Simulation summary

When Si hopping along Si⁰-Si²⁺-O at a rough Si(001)/SiO2 interface (entry 18: Si-Si 2.34 Å, Si-O-Si 140°) is calculated with HSE06, the formation energy relative to the atom in crystalline Si is 3.94 eV.